HSE06 ΔSCF on r2SCAN+rVV10 geometries run on (2×1)-reconstructed Si(100) surface with each dimer atom capped by one F, surface Si atom (bonded to F and 3 Si, and to N of the adsorbate; 1.1 Å below the adsorbate-free surface's top heavy atom) beside intact adsorbed Ta(NMe2)5, coverage 0.85 per nm² (remark: its lab check passed, but had no case like this; at best metastable, as a reacted form is lower) finished: E_B(Si 2p3/2) (adsorbate-free surface E_vac = 0, calibrated to one experimental line) = 107.05 eV, silicon 2p3/2 core-electron binding energy shift (ΔCEBE) from the same level in the substrate = 1.33 eV
HSE06 ΔSCF on r2SCAN+rVV10 geometries run on clean β-Si3N4(0001) slab, surface Si atom (bonded to 3 N, and to N of the adsorbate; 0.2 Å below the adsorbate-free surface's top heavy atom; Si-N 1.73 to 1.76 Å, Si-adsorbate N 1.81 Å) beside intact adsorbed SiH2(NEt2)2, coverage 0.67 per nm² (remark: its lab check passed, but had no case like this; the surface is metastable, as it has a lower form; partly dissociated, with a bond stretched by over 18%; at best metastable, as a reacted form is lower) finished: E_B(Si 2p3/2) (adsorbate-free surface E_vac = 0, calibrated to one experimental line) = 107.69 eV, silicon 2p3/2 core-electron binding energy shift (ΔCEBE) from the same level in the substrate = 0.88 eV
PBEsol ΔSCF on r2SCAN+rVV10 geometries run on α-cristobalite SiO2(101) slab with single (Q3) silanols at a coverage of 4.9 nm⁻², Si atom (in C3H9O2Si; bonded to 2 O and C, and to O of the surface) of the adsorbed product of the step O-H* + SiMe(OMe)3 → O-SiMe(OMe)2* + MeOH, coverage 0.61 per nm² (remark: its lab check passed, but had no case like this; the product may have lower forms) finished: E_B(Si 2p3/2) (adsorbate-free surface E_vac = 0, calibrated to one experimental line) = 108.00 eV, silicon 2p3/2 core-electron binding energy shift (ΔCEBE) from the same level in the substrate = -0.40 eV
HSE06 ΔSCF on r2SCAN+rVV10 geometries run on OH-terminated amorphous HfO2 (6.7 OH nm⁻²), Si atom (bonded to F and 3 C) of intact adsorbed SiMe3F, coverage 0.84 per nm² (remark: its lab check passed, but had no case like this; one small patch, and a learned potential made the glass) finished: E_B(Si 2p3/2) (adsorbate-free surface E_vac = 0, calibrated to one experimental line) = 106.66 eV
PBEsol ΔSCF on r2SCAN+rVV10 geometries run on Si0.5Ge0.5(100)-p(2×2) (clean, asymmetric-dimer model), surface Si atom (bonded to 2 Si and Ge, and to O of the adsorbate; 0.7 Å below the adsorbate-free surface's top heavy atom) beside intact adsorbed iPrOH, coverage 0.82 per nm² (remark: one random arrangement of the alloy) finished: E_B(Si 2p3/2) (adsorbate-free surface E_vac = 0, calibrated to one experimental line) = 105.07 eV, silicon 2p3/2 core-electron binding energy shift (ΔCEBE) from the same level in the substrate = 0.78 eV